DFT results

reaction Mo(CH3C(O)CC(CH3)O)(acac)2* → Mo(acac)2* + CH3C(O)CC(CH3)O* on Mo(110), acac: acetylacetonate; harmonic transition-state theory on rev-vdW-DF2 (remark: this method missed its lab check on barriers); 200 °C forward rate constant, log10(k/s⁻¹): 6.5; 300 °C forward rate constant, log10(k/s⁻¹): 7.7; 400 °C forward rate constant, log10(k/s⁻¹): 8.6; lg(k_rev/s⁻¹) at 300 °C, site-normalised, unit coverages: -4.7
elementary step H₂O* + I* → HI* + OH* on Ru(0001); harmonic transition-state theory on r2SCAN+rVV10//rev-vdW-DF2 (remark: the same calculation in rev-vdW-DF2 missed its lab check on barriers); log10 of the forward reaction rate per site in s⁻¹ at unit coverages and 200 °C: -7.2; log10 of the forward reaction rate per site in s⁻¹ at unit coverages and 300 °C: -3.8; log10 of the forward reaction rate per site in s⁻¹ at unit coverages and 400 °C: -1.4; lg(k_rev/s⁻¹) at 300 °C, site-normalised, unit coverages: 13.0